At the r2SCAN level, Na3GaS3 (P21/c) shows a static dielectric constant κ of 9.7.